First-principles data

Calculations on the antiphase boundary on (111) in Ir3Ta (Pm-3m) (with a shift of 1/2[1-10]) with PBEsol on r2SCAN geometries (remark: the same calculation in r2SCAN missed its lab check) yield a fault energy per unit area of 784 mJ/m². Calculations on the single Shockley fault with Zhdanov notation (3,1) on (0001) in SiC (carborundum) (No. 186) (4H polytype, Zhdanov numbers counted towards the Si face, under 2% tensile biaxial strain in the plane) with PBEsol on r2SCAN geometries (remark: not checked against measurements) yield a fault energy per unit area of 16.2 mJ/m². With RPBE on r2SCAN geometries, we obtain for the superlattice intrinsic stacking fault on (111) in TiAl (P4/mmm) (with a shift of 1/6[11-2], under 3% compressive strain along the plane's normal, counting the work against that constant stress) (remark: the same calculation in r2SCAN missed its lab check) a fault energy per unit area of 143 mJ/m². Calculations on the CTB on (101̄1) in Mg (elemental magnesium) (No. 194) with RPBE on r2SCAN geometries (remark: not checked against measurements) yield a fault energy per unit area of 81.8 mJ/m². Calculations on the I2 stacking fault on (0001) in GaN (gallium mononitride) (No. 186) (with 2×10²⁰ free electrons per cm³) with DFT-r2SCAN (remark: not checked against measurements) yield a fault energy per unit area of 48.3 mJ/m². Calculations on the (0001) intrinsic stacking fault with ...ABABCBCB... stacking in Ti (titanium) (No. 194) with PBEsol on r2SCAN geometries (remark: not checked against measurements) yield a fault energy per unit area of 181 mJ/m². Calculations on the (111) intrinsic stacking fault in Si (elemental silicon) (No. 227) (with 10×10²⁰ free electrons per cm³) with DFT-r2SCAN (remark: not checked against measurements) yield a fault energy per unit area of 65.0 mJ/m². With LDA on r2SCAN geometries, we obtain for the CTB on (101̄1) in Be (beryllium) (No. 194) (remark: not checked against measurements) a fault energy per unit area of 475 mJ/m². With PBEsol on r2SCAN geometries, we obtain for the antiphase boundary on (110) in InAs (F-43m) (after sliding sideways from the ideal structure, with 2×10²⁰ free electrons per cm³) (remark: not checked against measurements) a fault energy per unit area of 362 mJ/m². Calculations on the (111) ISF in zb-ZnSe₀.₅S₀.₅ (random alloy) (without segregation) with PBEsol on r2SCAN geometries (remark: the same calculation in r2SCAN missed its lab check) yield a SFE of 15.2 mJ/m². Calculations on the (110) APB in CdTe (cadmium(II) telluride) (No. 216) (after sliding sideways from the ideal structure, with 10×10²⁰ free electrons per cm³) with HSE06 on r2SCAN geometries (remark: not checked against measurements; the cell has little or no gap) yield a fault energy per unit area of 639 mJ/m². Calculations on the I3 (T2) fault on the (0001) plane of Os (osmium) (No. 194) with PBEsol on r2SCAN geometries (remark: not checked against measurements) yield a fault energy per unit area of 954 mJ/m². With PBEsol on r2SCAN geometries, we obtain for the inversion domain boundary of the type IDB* on (10-10) in InN (P63mc) (under 3% tensile strain along the plane's normal, counting the work against that constant stress) (remark: not checked against measurements) a fault energy per unit area of 166 mJ/m². Calculations on the (111) planar fault of intrinsic type in a random face-centered cubic Ag₀.₇₅Zn₀.₂₅ alloy (without segregation) with DFT-r2SCAN (remark: this method missed its lab check) yield a SFE of 0.7 mJ/m². With PBEsol on r2SCAN geometries, we obtain for the (111) planar fault of intrinsic type in a random face-centered cubic Al₀.₉₁₇Mg₀.₀₈₃ alloy (without segregation) (remark: the same calculation in r2SCAN missed its lab check) a SFE of 126 mJ/m². Calculations on the CTB on (111) in AlP (aluminum monophosphide) (No. 216) (a rotation twin) with r2SCAN with an RPA correction (remark: not checked against measurements) yield a fault energy per unit area of 12.2 mJ/m². With LDA on r2SCAN geometries, we obtain for the (110) APB in ZnS (zinc monosulfide) (No. 216) (after sliding sideways from the ideal structure, under 3% compressive strain along the plane's normal, counting the work against that constant stress) (remark: not checked against measurements) a fault energy per unit area of 2429 mJ/m². With LDA on r2SCAN geometries, we obtain for the (110) APB in ZnTe (zinc telluride) (No. 216) (after sliding sideways from the ideal structure, with 2×10²⁰ free holes per cm³) (remark: not checked against measurements) a fault energy per unit area of 1076 mJ/m². With DFT-r2SCAN, we obtain for the intrinsic stacking fault on (111) in a random diamond-cubic Si0.917Ge0.083 alloy (without segregation) (remark: this method missed its lab check) a SFE of 55.4 mJ/m². With PBEsol on r2SCAN geometries, we obtain for the inclusion of four hexagonally stacked layers on (111) in Pt (Fm-3m) (both faces together) (remark: not checked against measurements) a fault energy per unit area of 684 mJ/m². With RPBE on r2SCAN geometries, we obtain for the (110) APB in IrAl (No. 221) (with a shift of 1/2[1-11], after sliding sideways from the ideal structure, under 2% compressive biaxial strain in the plane) (remark: the same calculation in r2SCAN missed its lab check) a fault energy per unit area of 388 mJ/m². With DFT-r2SCAN, we obtain for the twin lamella three spacings thick on (111) in Au (Fm-3m) (both faces together) (remark: not checked against measurements) a fault energy per unit area of 30.9 mJ/m² and an unrelaxed fault energy of 34.5 mJ/m². With PBEsol on r2SCAN geometries, we obtain for the (0001) intrinsic stacking fault with ...ABABCBCB... stacking in ZnO (zinc monoxide) (No. 186) (remark: not checked against measurements) a fault energy per unit area of 26.7 mJ/m². With HSE06 on r2SCAN geometries, we obtain for the I2 stacking fault on (0001) in a random wurtzite Al0.833Sc0.167N alloy (without segregation) (remark: the same calculation in r2SCAN missed its lab check) a SFE of 357 mJ/m².